{"formula": "rutile SnO2", "case": "Y atom occupying a Sn lattice site", "xc": "HSE06", "remark": "a lower state may be missing; a charge may not be stable; the carriers may be the host's own; a further charge may be stable; not checked against measurements", "maximum stable charge state [e]": 1}
{"formula": "HfZrO4", "sg": "Cmmm", "case": "In on Zr's site", "xc": "DD-RSH-CAM", "remark": "a lower state may be missing; the carriers may be the host's own; a charge may not be stable; a further charge may be stable; this method missed its lab check", "maximum stable charge state [e]": 1}
{"formula": "beta-Si3N4", "case": "Mn atom occupying a Si lattice site", "xc": "r²SCAN with HSE06 band edges", "remark": "a further charge may be stable; this method missed its lab check", "maximum stable charge state [e]": 1, "lower end of the stable charge-state range [e]": -2}
{"formula": "orthorhombic Ta3N5", "case": "H in an interstitial position", "xc": "r²SCAN with HSE06 band edges", "remark": "a lower state may be missing", "maximum stable charge state [e]": 1, "lower end of the stable charge-state range [e]": 0.00}